Computed values

With PBEsol, we obtain for Fe$_{3}$CoNi$_{12}$ (No. 38) an energy of formation of -0.05 eV/atom. With PBEsol, we obtain for Ta3NbO8F4 (Pmm2) an energy of formation of -3.00 eV/atom.